Task: estimate the DFT-r2SCAN result for Ba2BiAmO6 (space group C2/m).
Answer: mean atomic volume 16.8 Å^3/atom